formula & space group & method & energy of mixing from MgZnO2 and MgCdO2 in the Pm structure [meV/atom] \\
\hline
Mg$_3$ZnCd$_2$O$_6$ & Pm & r²SCAN & 0.820 \\
Mg$_3$Zn$_2$CdO$_6$ & Pm & BLYP & 7.736 \\